atomic Br adsorbed on bare C54-TiSi2(001), surface concentration 0.64E14 cm-2 | optB88-vdW (remark: the clean slab may have lower forms; the thin slab distorts; the surface is metastable, as it has a lower form; a bond of the surface opens) | min. d(Br–Ti), adsorbate Br to surface Ti: 2.66 Å